{"formula": "fcc Co", "case": "substitutional Ni impurity (NiCo), 1 in 27", "xc": "GGA-PBEsol", "ΔE_sub [eV]": 0.0}
{"formula": "Bi₃Sb₃Se₄Te₅", "sg": "P1, no. 1", "case": "neutral interstitial Se (Seᵢ), 30-atom cell", "xc": "r2SCAN+D3(BJ)", "largest displacement of a host atom [Å]": 1.240}